At the DFT (PBEsol) level, R8 Si (R-3) (+2% biaxial strain in the (0001) plane) shows a strain-induced change in total energy of 8.867 meV per atom and an average in-plane stress (tensile positive) of 3.787 GPa. According to MACE-MPA-0 (machine-learned potential), Ta5N6 (P63/mcm) (+4.5% biaxial strain in the (10-10) plane, other dimensions held) has a strain-induced change in total energy of 93.50 meV per atom and an average in-plane stress (tensile positive) of 27.37 GPa. According to PET-OMat-S (machine-learned potential), ordered Sn0.375Ge0.625 (P3m1) (+1% biaxial strain in the (0001) plane) has a strain-induced change in total energy of 1.952 meV per atom and an average in-plane stress (tensile positive) of 1.076 GPa. According to rev-vdW-DF2, Ge2SbGaTe5 (P3m1) (+1.2% biaxial strain in the (0001) plane) has a strain-induced change in total energy of 1.547 meV per atom and an average in-plane stress (tensile positive) of 0.759 GPa.